Calculated properties

When the reaction Ru(Me-amd)2(CO)2* → Ru(Me-amd)2(CO)* + CO* on Al-terminated RuAl(100) precovered with 1.9 CH3CH(CH2)CH3 per nm² (1.61 nm² cell, Me-amd: N,N'-dimethylacetamidinate) is calculated with RPBE//rev-vdW-DF2 (remark: the saddle has no imaginary mode on a rigid slab; DFT didn't follow the whole path; the reactant is unbound in this method, so this means little), the activation barrier from the adsorbed reactant is 0.70 eV.
We ran optB88-vdW//rev-vdW-DF2 on the reaction Al(N(CH3)2)3* → Al(N(CH3)2)2* + N(CH3)2* on Al/Ni-terminated NiAl(110) precovered with 21.9 Ni per nm² (1.64 nm² cell) (remark: the same calculation in rev-vdW-DF2 missed its lab check on clean surfaces' barriers; the program warned about an electronic state) and found that its activation barrier from the adsorbed reactant is 0.51 eV, its energy of the transition state relative to the gas-phase reactant is -3.17 eV and its energy of the transition state less that on the clean surface, both relative to the gas is -1.19 eV.
We ran RPBE//rev-vdW-DF2 on MoI4* → MoI3* + I* on Mo(110) precovered with 23.2 B/nm² (surface cell area 1.12 nm²) (remark: the saddle is mainly another motion than the bond's breaking) and found that its activation barrier from the adsorbed reactant is 0.07 eV and its energy of the transition state relative to the gas-phase reactant is -1.97 eV.
We ran RPBE//rev-vdW-DF2 on the reaction Ir(MeCp)(chd)* → Ir(cyclo[CH2CHCHCHCHCH])(MeCp)* + H* on Ir(211) precovered with 7.7 CO per nm² (1.82 nm² cell, chd: 1,3-cyclohexadiene) (remark: an adsorbate's ring lies on the surface, and has nearly left its metal; the reactant is unbound in this method, so this means little) and found that its activation barrier from the adsorbed reactant is 0.09 eV.